{"formula": "MoSi5C6", "sg": "#156", "xc": "DFT-LDA", "E_f [eV atom⁻¹]": -0.1}
{"formula": "Rb3ClBr2", "sg": "#164", "case": "at 0.5 GPa", "xc": "DFT-LDA", "static dielectric constant": 5}